Simulation summary

compound & symmetry & functional & crystallographic density D$_{x}$ [g/cm³] & energy relative to competing phases [meV atom⁻¹] \\
\hline
TbLuCl$_{6}$ & R-3, no. 148 & r2SCAN+rVV10 & 4.23 & 27 \\